Calculated properties

Formula	Symmetry	Case	Theory	Remark	Result
reactant complex of the gas-phase abstraction Ru(CH2CHCHCH2)(PhEt) + NH2 → Ru(cyclo[C(CH2CH2)CHCHCHCHCH])(CH2CHCHCH2) + NH3	-	doublet; PhEt: ethylbenzene	ωB97X-D3(BJ)	-	entropy relative to the separated reactants at 298 K and 1 bar -123.9 J/(mol K); Hirshfeld group charge Q of the atoms originating from the first reactant 0.04 e; sum of atomic spin populations over the first reactant 0.02
Si2H6* + I* → SiH3SiH2* + HI* at the Si-terminated (10-12) facet of NbSi2 with 5.2 I per nm² already preadsorbed	-	in-plane cell area 1.53 nm²	rev-vdW-DF2	not checked against measurements; the surface itself rearranges; an adsorbed state may be short-lived; the layer rearranges into a higher form than its reference, and a lower one may exist	ΔEr (each adsorbed species calculated separately) 0.46 eV
the reaction SiCl4* → SiCl3* + Cl* on Ni/Si-terminated NiSi(111) precovered with 1.9 dmap per nm²	-	1.54 nm² cell, dmap: 1-dimethylamino-2-propoxide	harmonic transition-state theory on rev-vdW-DF2	this method missed its lab check on clean surfaces' barriers; the layer has a lower arrangement that the search missed; DFT didn't follow the whole path; may be too fast, as any rise to the separated fragments isn't counted	log10(kf/s⁻¹) at 200 °C 8.2; log10(kf/s⁻¹) at 300 °C 8.9; log10(kf/s⁻¹) at 400 °C 9.4; common logarithm of the reaction probability per surface collision from the gas phase at 300 °C, layer blocking not included -3.3
NH2NH* dissociation to NHNH* + H* at the (111) surface of platinum	-	-	optB88-vdW//rev-vdW-DF2	not checked against measurements	ΔEr (each adsorbed species calculated separately) 0.43 eV
the reaction Ir(CH2CHCH)(CO)3* → Ir(CO)3* + CH2CHCH* on Ir(211)	-	-	RPBE//rev-vdW-DF2	-	activation energy from the adsorbed reactant 0.22 eV
Ni-site K in amorphous Ni55W45	-	averaged over sites	RPBE on r2SCAN geometries	not checked against measurements; a learned potential made the glass	E_sub (vs. bulk K and bulk Ni) 6.31 eV
hydroxylated α-cristobalite SiO2(101) (single silanols, 4.9 OH/nm²)	-	band of the O-H stretch of OH bonded to Si (one mode per cell) at the reacting site before the step O-SiMe3* + MoO2Cl2 → O-MoO2Cl* + SiMe3Cl (earlier: SiMe3(NMe2) binds at O-H and loses NMe2 as HNMe2), in-plane cell area of 1.6 nm²	rev-vdW-DF2	-	d_avg of the bonds involved in the stretching mode 0.974 Å
HfN	Fm-3m, #225	C interstitial defect, kick-out configuration with C on the N site, in equilibrium with 1 bar CH4 and 1 bar H2, provided no compound precipitates	RPBE on rescaled r2SCAN geometries	not checked against measurements	log10 of the equilibrium concentration of dissolved C in atoms per host atom at 100 °C -60.9; log10 of the equilibrium concentration of dissolved C in atoms per host atom at 400 °C -31.1; log10 of the equilibrium concentration of dissolved C in atoms per host atom at 800 °C -17.0